Computed values

Within harmonic transition-state theory on optB88-vdW//rev-vdW-DF2, the reaction Cu(hfac)(cod)* → Cu(cyclo[CCH2CH2CHCHCH2CH2CH])(hfac)* + H* on Al-terminated θ-CuAl2(001) precovered with 13.7 H per nm² (1.83 nm² cell, cod: 1,5-cyclooctadiene, hfac: hexafluoroacetylacetonate) (remark: the same calculation in rev-vdW-DF2 missed its lab check on clean surfaces' barriers; the surface itself rearranges; the layer rearranges into a higher form than its reference, and a lower one may exist; an adsorbed state may be short-lived; it may split as it lands; the barrier may be too high, as the path starts above the reactants' lowest state; may include a further rebuilding of the surface; a lower path, on which other bonds change too, may exist; may be too fast, as any rise to the separated fragments isn't counted) is found to have a log₁₀ of the forward rate constant k_f (s⁻¹) at 200 °C of -15.0, a log₁₀ of the forward rate constant k_f (s⁻¹) at 300 °C of -10.2 and a log₁₀ of the forward rate constant k_f (s⁻¹) at 400 °C of -6.8.

Within harmonic transition-state theory on optB88-vdW//rev-vdW-DF2, the MoOCl4* → MoOCl3* + Cl* step on Mo3Si(110) with Si termination and 7.4 Cl per nm² preadsorbed (slab area 1.35 × 10⁻¹⁴ cm² per cell) (remark: the same calculation in rev-vdW-DF2 missed its lab check on clean surfaces' barriers; the layer rearranges into a higher form than its reference, and a lower one may exist; only an estimate, as no saddle converged; may be too fast, as any rise to the separated fragments isn't counted) is found to have a log₁₀ of the forward rate constant k_f (s⁻¹) at 200 °C of -5.1, a log₁₀ of the forward rate constant k_f (s⁻¹) at 300 °C of -2.4 and a log₁₀ of the forward rate constant k_f (s⁻¹) at 400 °C of -0.5.

Within harmonic transition-state theory on RPBE//rev-vdW-DF2, AlH(CH3)Cl* dissociation to Al(CH3)Cl* + H* on the RuAl(110) surface exposing both Al and Ru is found to have a log₁₀ of the forward rate constant k_f (s⁻¹) at 200 °C of 12.9, a log₁₀ of the forward rate constant k_f (s⁻¹) at 300 °C of 13.0, a log₁₀ of the forward rate constant k_f (s⁻¹) at 400 °C of 13.1, a log10(k_rev/s⁻¹) at 300 °C, per site at unit coverages of 13.1 and a log10 of the reaction probability per gas-surface collision at 300 °C of 0.0.

CH3OH* → CH3O* + H* on Ru(0001) precovered with 2.9 PF3/nm² (slab area 1.02 × 10⁻¹⁴ cm² per cell) was studied in harmonic transition-state theory on rev-vdW-DF2 (remark: this method missed its lab check on clean surfaces' barriers), where its log₁₀ of the forward rate constant k_f (s⁻¹) at 200 °C equals 5.5, its log₁₀ of the forward rate constant k_f (s⁻¹) at 300 °C equals 6.8, its log₁₀ of the forward rate constant k_f (s⁻¹) at 400 °C equals 7.7 and its log10(k_rev/s⁻¹) at 300 °C, per site at unit coverages equals 1.8.

SiBr2I2* dissociation to SiBr2I* and I* on Mo/Si-terminated t-MoSi2(110) was studied in harmonic transition-state theory on RPBE//rev-vdW-DF2 (remark: the barrier may be too low, as DFT didn't follow the whole path), where its log₁₀ of the forward rate constant k_f (s⁻¹) at 200 °C equals 9.5, its log₁₀ of the forward rate constant k_f (s⁻¹) at 300 °C equals 10.0, its log₁₀ of the forward rate constant k_f (s⁻¹) at 400 °C equals 10.3, its log10(k_rev/s⁻¹) at 300 °C, per site at unit coverages equals 3.4 and its log10 of the reaction probability per gas-surface collision at 300 °C equals 0.0.

the reaction Ir(C2H4)2(Cp)* → Ir(C2H4)(Cp)* + C2H4* on Si-terminated IrSi(011) (axes b < a < c) was studied in harmonic transition-state theory on rev-vdW-DF2 (remark: this method missed its lab check on barriers; the saddle has no imaginary mode on a rigid slab), where its log₁₀ of the forward rate constant k_f (s⁻¹) at 200 °C equals 7.4, its log₁₀ of the forward rate constant k_f (s⁻¹) at 300 °C equals 8.9, its log₁₀ of the forward rate constant k_f (s⁻¹) at 400 °C equals 9.9, its log10(k_rev/s⁻¹) at 300 °C, per site at unit coverages equals -1.2 and its log10 of the reaction probability per gas-surface collision at 300 °C equals 0.0.

Hf(NH2)(HF)F(ads) → Hf(NH2)F(ads) + HF(ads) on mixed-terminated (Hf/N) HfN(100) was studied in harmonic transition-state theory on RPBE//rev-vdW-DF2 (remark: freeing the products takes more than this barrier; a reactant or product has no intact minimum), where its log₁₀ of the forward rate constant k_f (s⁻¹) at 200 °C equals 11.6, its log₁₀ of the forward rate constant k_f (s⁻¹) at 300 °C equals 11.8 and its log₁₀ of the forward rate constant k_f (s⁻¹) at 400 °C equals 12.0.

the reaction AlH3(N(CH3)3)* → AlH2(N(CH3)3)* + H* on Ir(111) precovered with 2.5 Me-amd per nm² (1.61 nm² cell, Me-amd: N,N'-dimethylacetamidinate) was studied in harmonic transition-state theory on RPBE//rev-vdW-DF2 (remark: it may split as it lands; may be too fast, as any rise to the separated fragments isn't counted), where its log₁₀ of the forward rate constant k_f (s⁻¹) at 200 °C equals 5.5, its log₁₀ of the forward rate constant k_f (s⁻¹) at 300 °C equals 6.9 and its log₁₀ of the forward rate constant k_f (s⁻¹) at 400 °C equals 7.9.

the splitting of surface-bound Si2H6 into surface-bound SiH3SiH2 and H on the Co/Si-terminated (100) face of CoSi already carrying 4.3 PF3 adsorbates per square nanometer (slab area 1.17 × 10⁻¹⁴ cm² per cell) was studied in harmonic transition-state theory on r²SCAN+rVV10//rev-vdW-DF2 (remark: the same calculation in rev-vdW-DF2 missed its lab check on clean surfaces' barriers; the slab's lower magnetic state isn't used), where its log₁₀ of the forward rate constant k_f (s⁻¹) at 200 °C equals 12.1, its log₁₀ of the forward rate constant k_f (s⁻¹) at 300 °C equals 12.2, its log₁₀ of the forward rate constant k_f (s⁻¹) at 400 °C equals 12.3, its log10(k_rev/s⁻¹) at 300 °C, per site at unit coverages equals 11.2 and its log10 of the reactive uptake coefficient at 300 °C, excluding site blocking by the layer equals 0.0.

CHCHNH2* → CHCHNH* + H* on the Al-terminated Ni2Al3(10-11) surface was studied in harmonic transition-state theory on r²SCAN+rVV10//rev-vdW-DF2 (remark: the same calculation in rev-vdW-DF2 missed its lab check on barriers), where its log₁₀ of the forward rate constant k_f (s⁻¹) at 200 °C equals 3.2, its log₁₀ of the forward rate constant k_f (s⁻¹) at 300 °C equals 5.1, its log₁₀ of the forward rate constant k_f (s⁻¹) at 400 °C equals 6.4 and its log10(k_rev/s⁻¹) at 300 °C, per site at unit coverages equals -1.5.

the reaction Ti(C6H6)2* → Ti(cyclo[CCHCHCHCHCH])(C6H6)* + H* on Si-terminated C54-TiSi2(111) precovered with 13.2 H per nm² (slab area 1.82 × 10⁻¹⁴ cm² per cell) was studied in harmonic transition-state theory on rev-vdW-DF2 (remark: this method missed its lab check on clean surfaces' barriers; the surface itself rearranges; the layer rearranges into a lower form than its reference; the layer has a lower arrangement that the search missed; counts from the reactant's rearranged layer; the search may have missed a lower arrangement of the layer; may include a further rebuilding of the surface; may be too fast, as any rise to the separated fragments isn't counted), where its log₁₀ of the forward rate constant k_f (s⁻¹) at 200 °C equals 3.7, its log₁₀ of the forward rate constant k_f (s⁻¹) at 300 °C equals 5.2 and its log₁₀ of the forward rate constant k_f (s⁻¹) at 400 °C equals 6.2.

the reaction Rh(EtCp)(cod)* → Rh(EtCp)* + cod* on Rh(211) precovered with 7.9 O per nm² (1.78 nm² cell, cod: 1,5-cyclooctadiene) was studied in harmonic transition-state theory on rev-vdW-DF2 (remark: this method missed its lab check on clean surfaces' barriers; the layer rearranges into a higher form than its reference, and a lower one may exist; DFT didn't follow the whole path; may be too fast, as any rise to the separated fragments isn't counted), where its log₁₀ of the forward rate constant k_f (s⁻¹) at 200 °C equals -3.7, its log₁₀ of the forward rate constant k_f (s⁻¹) at 300 °C equals -0.6, its log₁₀ of the forward rate constant k_f (s⁻¹) at 400 °C equals 1.6 and its log10 of the reactive uptake coefficient at 300 °C, excluding site blocking by the layer equals -5.8.